Computed values

Calculations on Au1 In2 Ti1 (space group P4/mmm) (-2.4% uniaxial strain along [001]) with DFT-PBEsol yield a lowest optical phonon at the zone centre (negative if imaginary) of 58.82 cm⁻¹.

In experiments on unstrained GaP0.5As0.5 (alloy, F-43m), the band gap is 2.05 eV. Calculations on ordered GaP0.5As0.5 (space group P3m1) (+1% biaxial strain in the (0001) plane, other dimensions held) with r2SCANh yield a computed band gap of 1.64 eV.

When Cd (P63/mmc) is measured, the resistivity is 6.83 μΩ cm (273 K). With DFT-r2SCAN, we obtain for hcp cadmium a resistivity at 300 K of 13.2 μΩ cm.

With DFT-r2SCAN, we obtain for Mo1 Si2 Ti3 (space group Fmm2) (-1% uniaxial strain along [010]) a lowest optical phonon at the zone centre (negative if imaginary) of 167.9 cm⁻¹.

Calculations on Co1 P4 Ru3 Y2 (space group C222) (+2% biaxial strain in the (001) plane, other dimensions held) with PET-OMat-S (machine-learned potential) yield an energy relative to the unstrained cell of 12.29 meV/atom and a mean in-plane stress, positive in tension of 5.912 GPa.

Calculations on ZrCo2P2 (space group P-3m1) (+3% uniaxial strain along [11-20]) with DFT-HSE06 (remark: without LO-TO splitting) yield a top optical phonon of 426 cm⁻¹.

With vdW-DF-C09, we obtain for ordered VZr0.5Ti0.5N2 (space group Cmmm) (remark: not the ground state; doubtful: it includes the strain energy of another functional's geometry) an energy of formation of -1.83 eV per atom.

With SevenNet-l3i5 (machine-learned potential), we obtain for Ga1 Mg4 Zn3 (space group P4/mmm) an elastic constant C44 of 15.07 GPa and a Poisson's ratio (Hill average) of 0.430.

With SevenNet-l3i5 (machine-learned potential), we obtain for PdNiSn (space group P4/nmm) an energy of formation of -0.39 eV per atom.

With DFT-PBEsol, we obtain for As1 Bi6 La3 Sb2 (space group C2/m) a density of states within about 0.4 eV of the Fermi level of 0.538 states/eV per atom, a highest zone-centre vibration of the computed cell of 136.3 cm⁻¹ and an energy of mixing from LaBi2Sb and LaBi2As in the P4/mmm structure of 0.687 meV/atom.

Calculations on Sr2Y (space group R-3m) with DFT-r2SCAN (remark: doubtful) yield a Drude plasma energy (in the basal plane) of 2.222 eV.

Calculations on LaYInZn (space group F-43m) with mBEEF yield a volume of 27.0 Å³ per atom.

Calculations on O2 Rb1 Sc1 (space group P63/mmc) (at 6 GPa) with DFT-HSE06 yield a lowest optical phonon at the zone centre (negative if imaginary) of 76.25 cm⁻¹.

Calculations on Mg1 Rh2 Ta1 (space group I4/mmm) with r2SCAN+SOC yield a density of states within about 0.2 eV of the Fermi level of 0.364 states/eV per atom and a mean Fermi velocity of 5.315 10⁵ m/s.

With DFT-HSE06, we obtain for O1 Sn6 (space group P-31m) an energy of formation of 0.05 eV per atom.

Calculations on Rh1 Te1 Y1 (space group F-43m) with DFT-PBEsol yield a hole mass (harmonic mean over directions) of 0.150 m_e, a shear modulus (Hill average) of 50.88 GPa, a Young's modulus (Hill average) of 132.4 GPa, an elastic constant C11 of 184.2 GPa and an elastic constant C12 of 74.21 GPa.

Calculations on Au2 Sn1 Sr1 Zn1 (space group I-4m2) with DFT-HSE06 yield an energy of formation of -0.52 eV per atom.

With PET-OMAD-S (machine-learned potential), we obtain for Cd1 Cu1 Ga1 S3 (space group Cm) (-3% biaxial strain in the (001) plane) a lowest optical phonon at the zone centre (negative if imaginary) of 53.71 cm⁻¹.

With DFT-PBEsol, we obtain for Al3 As1 B1 P3 (space group P3m1) a lowest optical phonon at the zone centre (negative if imaginary) of 65.98 cm⁻¹.

Calculations on Bi3 O2 Sb1 Te4 (space group Cm) with BEEF-vdW yield a computed smallest direct gap of 0.908 eV.

Calculations on ordered Ga0.2Al0.8P (space group I-4) (+0.8% biaxial strain in the (001) plane) with BEEF-vdW yield a volume of 21.1 Å³ per atom.

With DFT-PBEsol, we obtain for S6 W1 Zr2 (space group C2/m) a density of states within about 0.2 eV of the Fermi level of 0.548 states/eV per atom.

With PBEsol+D3(BJ), we obtain for Cu1 Ga1 Sr1 Zn2 (space group Imm2) a volume of 18.1 Å³ per atom.

Calculations on Pb3 Pt4 Si1 Ti4 (space group Amm2) (on the lattice of Ti4Pt4Ge3Si) with DD-RSH-CAM yield a computed band gap of 0.87 eV.

Calculations on rhombohedral tricalcium silicate (-1.2% biaxial strain in the (10-10) plane) with DFT-PBEsol (remark: without LO-TO splitting) yield a top optical phonon of 960 cm⁻¹.

With PBEsol+SOC, we obtain for Al6 Fe4 Ir1 Ru1 (space group I4/mmm) a density of states within about 0.4 eV of the Fermi level of 0.877 states/eV per atom, a largest spin moment on one atom of 0.793 μB and a largest orbital moment on one atom, in size of 0.047 μB.

With GFN1-xTB (tight binding), we obtain for Cd1 Cu2 I4 (space group I-42m) a bulk modulus of 20 GPa.

With GFN1-xTB (tight binding), we obtain for ordered Sn0.25Si0.75 (space group Pmmn) a volume of 24.2 Å³ per atom.

Calculations on Ga2 S1 Se1 Te2 Zn1 (space group P1) (+1.6% biaxial strain in the (100) plane, other dimensions held) with DFT-r2SCAN (remark: without LO-TO splitting) yield a top optical phonon of 308 cm⁻¹.

With PET-OMat-S (machine-learned potential), we obtain for Al1 Ga1 Hf1 (space group Imma) (remark: without LO-TO splitting) a top optical phonon of 443 cm⁻¹.

Calculations on Au2 Ge1 S2 Se2 Sr1 (space group C2) with TM yield a volume of 25.0 Å³ per atom.

Calculations on As2 Au1 Cs4 Cu1 (space group C2/m) (+0.75% uniaxial strain along [100]) with DFT-PBEsol (remark: doubtful) yield a mean electronic relative permittivity of 7.568 and a long-wavelength refractive index (mean over directions) of 2.751.